Simulation summary

| formula | case | method | remark | result |
|---|---|---|---|---|
| interstitial H near the interface of ZrO2/SiO2 on Si(001) | 2.1 Å into the amorphous SiO2 from interface 2, the first interface of SiO2 with ZrO2, bonded to 1 O at charge +1, bonded to 1 Zr at charge -1 | TASK | one site in one model; shallow levels aren't counted | defect charge stable across the Si bandgap -1 e |
| zinc-blende gallium arsenide | defect pair of nitrogen substituting for arsenic and antisite gallium on the arsenic sublattice (N_As–Ga_As), charge -1, Cs symmetry, local vibrational mode: the 3rd highest of 3 | r²SCAN | a nearby empty level may soften the modes too much; the cell may be too small | harmonic frequency 439 cm⁻¹; ω_harm (64-site cell, 1 k-point) 433 cm⁻¹; harmonic vibrational frequency with the defect's ¹⁴N replaced by ¹⁵N 425 cm⁻¹ |
| alpha-cristobalite SiO2 (101) surface carrying 4.9 × 10¹⁴ single silanols/cm² | band of the bend of OH bonded to Si (the lower in wavenumber of 2 such; one mode per cell) at the reacting site before the step O-Ru(C5H5)* + H2O → O-Ru(OH)* + CpH (earlier: RuCp2 binds at O-H and loses Cp as CpH), 1.6 nm² cell | rev-vdW-DF2 | such values missed their lab check in r2SCAN+rVV10 | harmonic vibrational frequency 981 cm⁻¹ |
| Sb atom adsorbed on the surface of a freestanding 1T-ZrS2 monolayer | - | r2SCAN+rVV10 | not checked against measurements | formation energy for q = 0 with μ_Sb = E(bulk Sb) 1.95 eV |
| decomposition of CoCl2* to CoCl* + Cl* on the Al/Co termination of CoAl(110) in the presence of preadsorbed aluminum (14.3 atoms/nm²) | 0.91 nm² cell | r2SCAN+rVV10//rev-vdW-DF2 | this method puts whole depositions too far uphill; an adsorbed state may be short-lived; it may split as it lands; the surface itself rearranges; the slab's lower magnetic state isn't used; may be off by tenths of an eV, from the treatment of spin | ΔE_rxn (species adsorbed separately) 0.15 eV |
| zinc-blende indium phosphide | defect pair of antisite phosphorus on the indium sublattice and carbon substituting for phosphorus (P_In–C_P), in its lowest form at each charge | HSE | - | relaxation volume in charge state 0 -36.7 Å3; lower bound over defect orientations of the formation energy change per unit tensile biaxial strain in the (001) plane, defect charge 0 127 meV/%; upper bound over defect orientations of the formation energy change per unit tensile biaxial strain in the (001) plane, defect charge 0 158 meV/%; strain sensitivity of the defect formation energy under [110] uniaxial tensile stress, signed minimum over orientations (q = 0) 44 meV/%; maximum ∂E_form/∂ε over orientations, uniaxial tension along [110] with lateral relaxation, charge state 0 105 meV/% |
| amorphous WO3 | reaction W-O + H2S → W-SH + H-O of one molecule with one W-O bond, at one 1.7 Å bond picked for a low product, with the attacked W bonded to 4 O, and the leaving O to 1 W, with the molecule beside it, before it reacts | r2SCAN+rVV10 | a learned potential made the glass; other bonds change too; its cells are open ones, with large voids | net atomic charge on the attacked W (Bader) 2.87 e; Bader charge on the leaving O atom -0.81 e; net Bader charge on the reacting molecule's S 0.11 e; atoms-in-molecules (AIM) net charge of the transferred hydrogen 0.05 e |
| Pca2_1 ZrO2 (010) slab in vacuum (6 cation layers) | polar axis c, 2×1 cell, bare, doped with 2 Y for Zr and 1 O vacancy per 54 Å² cell, dopants in the outermost cation layer | LDA on r2SCAN+rVV10 geometries | not checked against measurements | energy to dissolve bixbyite Y2O3 in the host and precipitate monoclinic ZrO2 -0.192 eV per Y; change in E_vac(dopant side) − E_vac(far side) due to doping -1.40 eV |
| OH adsorbed on Rh(211) precovered with 1.7 (EtCp) per nm² | 1.78 nm² cell | r2SCAN+rVV10//rev-vdW-DF2 | the same calculation in rev-vdW-DF2 missed its lab check on clean surfaces; the slab's lower magnetic state isn't used; the clean surface's cell may differ in width | adsorption energy relative to that on the clean surface (positive = destabilized) 0.01 eV |
| N vacancy near the interface of SiO2 on polar GaN surfaces | 3.9 Å into the GaN from interface 1, the Ga face, (0001), of GaN against SiO2, total charge +1, reaction: the N vacancy + H2 → 2 H on its cations | r²SCAN | one path at one site in one model; the H2 is bound to the site; not checked against measurements | forward activation energy 0.05 eV |
| reaction Pt(CH3)2(cod)* + O* → Pt(cyclo[CH2CH2CHCHCH2CHCHCH])(CH3)2* + OH* on Pt(111) | cod: 1,5-cyclooctadiene | r2SCAN+rVV10//rev-vdW-DF2 | this method puts whole depositions too far uphill; an adsorbate's ring lies on the surface, and has nearly left its metal | ΔE_rxn (species adsorbed separately) -0.50 eV |
| amorphous In-Ga-Zn oxide (In:Ga:Zn = 5:1:3) | In atom (bonded to 5 O; 2.51 Å from the defect) at two interstitial H from a split H2 (charge 0; as one H on metal and a hydroxyl; the metals nearest to either H are Zn at 1.7 Å, Zn at 2.0 Å, In at 2.5 Å, In at 2.6 Å and In at 2.6 Å) | HSE06 on r2SCAN geometries | such values missed their lab check, which had only other elements; a learned potential made the glass; the sign means little, as η is near 1 | ¹¹⁵In quadrupolar coupling constant C_Q 233 MHz |